Computed values

According to r2SCAN meta-GGA, a defect pair of sulfur on the oxygen site and fluorine on the oxygen site in monoclinic hafnia (charge +1, on the O site with 3 Hf at 2.04 to 2.14 Å) has a net Bader charge of one hafnium atom located 1.9 Å from the centre of the defect of 2.54 e, a net Bader charge of one oxygen atom located 2.4 Å from the centre of the defect of -1.30 e, a net Bader charge of one hafnium atom located 2.6 Å from the centre of the defect of 2.66 e, a net Bader charge of one oxygen atom located 2.6 Å from the centre of the defect of -1.35 e, a net Bader charge of one oxygen atom located 2.8 Å from the centre of the defect of -1.35 e and a net Bader charge of one oxygen atom located 2.9 Å from the centre of the defect of -1.35 e.